DFT results

## ZnNi2O4 (Cmcm)
PET-OMat-S (machine-learned potential) results
remark: not the ground state
relative total energy (I41/a phase taken as zero): 118.2 meV/atom

## InSe, two-dimensional (2D) nanosheet
PBEsol results
EA: 4.37 eV

## Ta2Ru2Ni3Si8 (R3m), +1.5% biaxial strain in the (0001) plane
MACE-MPA-0 (machine-learned potential) results
volume per atom: 15.2 Å³ per atom

## tetragonal Sr2ZrTiO6 (P4mm)
LDA results
calculated band gap Eg: 1.84 eV